compound; space group; case; method; off-center displacement of Sb [Å]
4H-SiC; P63mc; Sb on C's site, 4H polytype, hexagonal (h) C site, neutral, 1 unpaired electron; DFT-r2SCAN; 0.11
zinc-blende AlP; F-43m; Sb on Al's site, charge +2; DFT-r2SCAN; 0.00